Simulation summary

Compound	Method	Shortest nearest-neighbor distance across the interface [Å]	Potential step due to the interface dipole [eV]
film of Nb₅N₆ (0001) on K₂Se (111)	r2SCAN+rVV10	2.60	2.82